First-principles data

At the optB88-vdW level, ZnAg4Ca5 (P4/mmm, No. 123) (remark: doubtful: it includes the strain energy of another functional's geometry) shows an enthalpy of formation of -0.36 eV per atom.
According to HSE12s, a (10-10)-oriented slab of Rh2Mg (about 13 Å thick, with Cd for the outermost Mg) has a calculated band gap of 0.00 eV.